compound & space group & case & method & remark & result \\
\hline
4H-SiC & P63mc & B on C's site next to Mg on Si's site, on the quasi-cubic site of C and the quasi-cubic site of Si, net spin 2 μB at charge +1 and 1 μB at charge 0, in a metastable form at charge 0 & DFT-r2SCAN & one charge is never the lowest (negative U); such barriers missed their lab check, and real ones can be far lower & Marcus capture barrier (electron capture at charge +1) 0.06 eV; classical capture barrier from the configuration-coordinate curves (hole capture at charge 0) 1.87 eV; Marcus capture barrier (hole capture at charge 0) 2.00 eV \\
silicon (Si) & - & substitutional O, total magnetic moment 1 μB for q = +1 and 0 μB for q = 0 & DFT-r2SCAN & it has rearranged away from the named sites; a lower electronic state was found; one charge would lose its carrier to a band; from an extrapolated curve; such barriers missed their lab check, and real ones can be far lower & Marcus capture barrier (hole capture at charge 0) 0.13 eV \\
β-Ga2O3 & C2/m & N on O's site next to a vacancy of Ga, on the Ga site with 4 O neighbours at a mean 1.84 Å and the O site with 3 Ga neighbours at a mean 1.87 Å, net spin 2 μB at charge 0 and 1 μB at charge -1 & DD-r2SCAN & one charge is never the lowest (negative U); the host also self-traps holes; such barriers missed their lab check, and real ones can be far lower & Marcus capture barrier (hole capture at charge -1) 0.58 eV \\
low quartz (silicon dioxide) & - & vacancy-Sn pair (V_{Si}–Sn_{Si}), total magnetic moment 0 μB for q = 0 and 1 μB for q = -1 & DFT-HSE06 & a lower electronic state was found; the same atoms are lower as another defect; the carrier changes its orbital on the way; one vibration describes it poorly; such barriers missed their lab check, and real ones can be far lower & Marcus capture barrier (electron capture at charge 0) 0.32 eV; classical capture barrier from the configuration-coordinate curves (hole capture at charge -1) 0.08 eV; Marcus capture barrier (hole capture at charge -1) 0.01 eV \\